According to r2SCAN+rVV10, the (110) surface of Ti4WCo3 [P4/mmm] (4.3 Å film) has an electronic density of states near the Fermi level (within about 0.2 eV) of 0.868 states/eV per atom. According to BLYP, the (001) surface of Sr2Au [Pnnm] (6.7 Å film) has an electronic density of states near the Fermi level (within about 0.2 eV) of 0.726 states/eV per atom. According to PBEsol, the (11-20) face of MgPd4Sc2Sn [R-3m] (9.1 Å thick film) has an electronic density of states near the Fermi level (within about 0.2 eV) of 0.512 states/eV per atom. At the PBEsol level, the (110) surface of GdAu2In [Fm-3m] (4.9 Å film) shows an electronic density of states near the Fermi level (within about 0.2 eV) of 0.727 states/eV per atom and a largest on-site spin moment of 6.917 Bohr magnetons. At the LDA level, Co2Ni [I4/mmm] shows an electronic density of states near the Fermi level (within about 0.2 eV) of 1.164 states/eV per atom, an average vF of 2.974 10⁵ m/s, a spin polarization near EF of -71.20 % and a largest on-site spin moment of 1.565 Bohr magnetons. According to BEEF-vdW, a (311) slab of NiSi2 (≈15 Å thick, Si → Al substitution at the outermost Si sites) has an electronic density of states near the Fermi level (within about 0.2 eV) of 0.330 states/eV per atom. At the r2SCAN level, AlCo2Si [Fm-3m] shows an electronic density of states near the Fermi level (within about 0.2 eV) of 0.250 states/eV per atom, an average vF of 7.217 10⁵ m/s, a spin polarization near EF of 56.10 %, a VRH shear modulus G of 123.2 GPa, a VRH Young's modulus of 311.8 GPa and an elastic tensor component C11 of 349.1 GPa. According to MS0, a (100) film of CeCu2Si2 (about 8 Å thick) has an electronic density of states near the Fermi level (within about 0.2 eV) of 1.154 states/eV per atom. At the r2SCAN+SOC level, the (110) face of AgAlLa4 [P4/mmm] (10.9 Å thick film) shows an electronic density of states near the Fermi level (within about 0.2 eV) of 1.188 states/eV per atom. According to HSE06, a (110) film of TiRu2Ge (about 8 Å thick, with Pb for the outermost Ge) has an electronic density of states near the Fermi level (within about 0.2 eV) of 0.361 states/eV per atom. At the HSE06 level, the (010) surface of TaW2Mo4 [Cm] (7.9 Å film) shows an electronic density of states near the Fermi level (within about 0.2 eV) of 0.696 states/eV per atom. According to r2SCAN-L, YCo2Si2 [I4/mmm] has an electronic density of states near the Fermi level (within about 0.2 eV) of 0.545 states/eV per atom. At the v2-sregTM level, CuPt4 [I4/m] shows an electronic density of states near the Fermi level (within about 0.2 eV) of 1.226 states/eV per atom. According to r2SCAN, a (110) slab of TeY5 (roughly 13 angstroms thick) has an electronic density of states near the Fermi level (within about 0.2 eV) of 1.294 states/eV per atom. At the r2SCAN level, a (001) film of Ni5GeAs2 (about 11 Å thick (on the ordered crystal's own axes), with Sb for the outermost As) shows an electronic density of states near the Fermi level (within about 0.2 eV) of 0.569 states/eV per atom. According to r2SCAN, the (001) face of Re4Si2Y [P4_2/mnm] (8.2 Å thick film) has an electronic density of states near the Fermi level (within about 0.2 eV) of 0.570 states/eV per atom. At the r2SCAN level, the (001) face of rock-salt SY (13.6 Å thick film) shows an electronic density of states near the Fermi level (within about 0.2 eV) of 0.385 states/eV per atom. At the PBEsol level, DyTl [Pm-3m] shows an electronic density of states near the Fermi level (within about 0.2 eV) of 4.909 states/eV per atom, an average vF of 0.854 10⁵ m/s, a spin polarization near EF of -84.74 % and a largest on-site spin moment of 4.609 Bohr magnetons. According to HSE06, the (001) face of CaGe6Mn4 [I-42m] (8.7 Å thick film) has an electronic density of states near the Fermi level (within about 0.2 eV) of 0.380 states/eV per atom, a spin polarization near EF of -34.64 % and a largest on-site spin moment of 3.535 Bohr magnetons. According to r2SCAN+D3(BJ), ScPd5Ag2 [I4/mmm] (remark: doubtful) has an electronic density of states near the Fermi level (within about 0.2 eV) of 0.463 states/eV per atom. According to PBEsol, the (101) face of Mn5Nb4Ta [P4/mmm] (11.9 Å thick film) has an electronic density of states near the Fermi level (within about 0.2 eV) of 0.806 states/eV per atom. At the rVV10 level, Ge2TaZr2 [P4/mbm] shows an electronic density of states near the Fermi level (within about 0.2 eV) of 0.428 states/eV per atom. According to HSE06, the (100) surface of VSnO4 [I41md] (9.8 Å film) has an electronic density of states near the Fermi level (within about 0.2 eV) of 0.114 states/eV per atom, a spin polarization near EF of 100 % and a largest on-site spin moment of 1.573 Bohr magnetons. According to HSE06, La2Ni2Sn [P4/mbm] has an electronic density of states near the Fermi level (within about 0.2 eV) of 0.496 states/eV per atom.